1. tetragonal Bi₂O₂Te(101) surface (I4/mmm), d_slab = 7.6 Å: PBEsol+D3(BJ) (remark: doubtful: it includes the strain energy of another functional's geometry) surface energy 1.1 J/m2
2. monoclinic TiAu₄ (C2/m), Mo_Ti defect, 1 in every 6 substituted: DFT-PBE density of states within about 0.4 eV of the Fermi level 0.598 states/eV per atom, spin polarisation near the Fermi level 21.84 %, net spin moment of the cell 2.868 μB, largest spin moment on one atom 1.692 μB
3. tetragonal Cu₃Mg₂CdP₄ (P-42m): DFT-PBEsol formation energy -0.1 eV/atom
4. rhombohedral Zr₂CSe (R-3m), neutral Nᵢ defect, supercell size: 28 atoms, reference: pure elements: DFT-PBEsol formation energy 0.5 eV